MgZnGeO4 (space group Imma) by HSE06 => enthalpy of mixing ΔH_mix from the Fd-3m end members Mg2GeO4 and Zn2GeO4 -3.060 meV/atom